{"compound": "bare monoclinic HfO2(-111)", "system": "surface Hf atom (bonded to 6 O, and to O of the adsorbate; 0.9 Å below the adsorbate-free surface's top heavy atom; one of 2 alike) beside intact adsorbed CoCp(CO)2, coverage 0.76 per nm²", "method": "r2SCAN on r2SCAN+rVV10 geometries", "remark": "less sure, as electrons probably drifted into a level that the hole pulls down", "q_Bader(Hf) with the core hole (hole charge included) [e]": 2.77}